Computed values

WRh₂Al in #123, neutral Rh-on-Al antisite, periodic cell with 32 atoms by OFR2 -> density of states within about 0.4 eV of the Fermi level 0.511 states/eV per atom